Computed values

Pd2AgSn (space group P4/mmm), neutral He interstitial, 32-atom cell by r2SCAN meta-GGA -> maximum atomic displacement in the host lattice 0.242 Å
AsCu3S4 (space group P-43m), substitutional zinc on the arsenic site (ZnAs), 1 in 8 by HSE12s -> DOS within ~0.4 eV of E_F 0.291 states/eV per atom
AgLa2Si3 (space group P-6m2) by DFT (PBEsol) -> DOS within ~0.4 eV of E_F 0.575 states/eV per atom
In2NbRh4V3 (space group Amm2) by vdW-DF-cx (remark: doubtful: the average over energy may be far from the value at the Fermi level itself, and can even change the other way) -> DOS within ~0.4 eV of E_F 0.835 states/eV per atom
Cd3S7Zn4 (space group Cm), neutral zinc vacancy (VZn) (site 2 of 4), 28-atom cell, from the pure elements by DFT-LDA (remark: doubtful: it includes the strain energy of another functional's geometry) -> energy of formation 4.27 eV
CrB-type ScSi, (1 0 0) face, 5.9 Å film by r2SCAN meta-GGA -> DOS within ~0.2 eV of E_F 1.082 states/eV per atom
HNa2PZn (space group P21/m), (1 0 0) face, 12.0 Å film by r2SCAN+D3(BJ)-ATM -> calculated E_gap 1.36 eV
Ga2OSc4 (space group I4/mmm), (1 0 0) face, 8.4 Å film by DFT-LDA -> E_vac − E_F 3.21 eV